DFT results

AcBr6Fr2Na (No. 225) by HSE06 -> calculated energy band gap 5.28 eV
Cs2MoCl6 (caesium hexachloromolybdate(IV)) (No. 225) by HSE06 -> calculated energy band gap 1.46 eV